DFT results

trigonal InGa₃Al₂N₆ (P3m1), neutral v(Ga) (site 2 of 3), 36-atom cell, from the pure elements by MACE-MPA-0+D3(BJ) (machine-learned potential) -> ΔEf 6.97 eV
monoclinic W₃MoS₄Se₄ (Pm), neutral Se(W) (site 1 of 3), 24-atom cell by PBE+D3(BJ) -> calculated widest band gap in the vicinity of the Fermi level 0.310 eV, calculated gap between the highest occupied and lowest unoccupied levels 0.029 eV
MnP-type NiSi (001) (Pnma), 8.5 Å film by DFT-PBE -> vacuum work function 4.54 eV [experiment: NiSi (Pnma): work function 4.82 eV]
rhombohedral NiPt (112̄0) (R3̄m), 8.1 Å film by DFT-PBE -> vacuum work function 4.95 eV